Al$_{7}$ScN$_{8}$ (space group Cm), $\mathrm{Ir_{Sc}}$, chemically ordered alloy / hybrid DFT (HSE06) / minimum Ir–N interatomic distance in charge state -4 2.09 Å / Δr(Ir) from the lattice site, q = -4 0.63 Å